near-surface Si diffusion into the Al-terminated Al3Ti(110) slab, 1.4 Si atoms/nm², from its most stable site up to 2.15 Å deep to that 2.15 to 5 Å deep; rev-vdW-DF2 (remark: not checked against measurements; metastable, as a structure with a displaced host atom lies over 1 eV lower; a lower minimum on the outer side makes the barrier from there higher; the saddle leads to a state with a displaced host atom; not the effective barrier, as the route passes a lower minimum that would trap the atom); ETS − EIS without zero-point energy: 0.70 eV
outward diffusion of Si at the Rh(110) surface, 1.6 Si atoms/nm², from its most stable site 2.15 to 4.3 Å deep to that on the surface; rev-vdW-DF2 (remark: not checked against measurements; metastable, as a structure with a displaced host atom lies over 1 eV lower; a whole plane shifted sideways, so it may depend on the slab's size; the saddle leads to a state with a displaced host atom; not the effective barrier, as the route passes a lower minimum that would trap the atom); ETS − EIS without zero-point energy: 0.23 eV
inward B diffusion step at the CoAl(110) surface terminated by Al and Co, 1.5 B atoms/nm², from its most stable site up to 2.15 Å deep to that 2.15 to 4.3 Å deep; r²SCAN+rVV10 on rescaled rev-vdW-DF2 geometries (remark: not checked against measurements; the slab may have a lower magnetic state; run without spin, though it may be magnetic; a host atom moved far off its site; not the effective barrier, as the route passes a lower minimum that would trap the atom); ETS − EIS without zero-point energy: 2.95 eV
inward diffusion of O at the Al-terminated RuAl(100) surface, the most weakly bound atom of an adsorbed layer of 5.6 O atoms/nm² (4 per cell), with the others left on the surface, from its most stable site up to 2.15 Å deep to that 2.15 to 4.3 Å deep; RPBE on rescaled rev-vdW-DF2 geometries (remark: not checked against measurements; metastable, as a structure with another adatom moved lies lower; a lower minimum on the outer side makes the barrier from there higher; the saddle leads to a state with another adatom moved; not the effective barrier, as the route passes a lower minimum that would trap the atom); ETS − EIS without zero-point energy: 1.14 eV